Task: estimate the PBEsol result for the neutral V<sub>C</sub> defect in rhombohedral Zr<sub>3</sub>C<sub>2</sub> (#166) (35-atom cell, C-rich).
Answer: formation enthalpy 2.47 eV

Q: What does HSE12s give for orthorhombic BaNb<sub>6</sub>ZnO<sub>9</sub> (#25) (middle pair) (remark: doubtful: it includes the strain energy of another functional's geometry)?
A: The pair interaction energy (negative = attractive) is 0.057 eV.

Q: What does r2SCAN+SOC give for anti-CdI2-type tantalum hemicarbide?
A: The mean density of states in a window of roughly ±0.4 eV centred on E<sub>F</sub> is 0.217 states/eV per atom.

Task: estimate the PBEsol result for monoclinic Zn<sub>3</sub>CdHg<sub>2</sub>O<sub>6</sub> (#8).
Answer: crystal density 8.734 g/cm3, mean nearest-neighbour distance 2.046 Å, length of lattice vector a 17.28 Å, lattice constant b 3.145 Å, c-axis lattice parameter 5.683 Å and conventional unit cell angle β 97.16 deg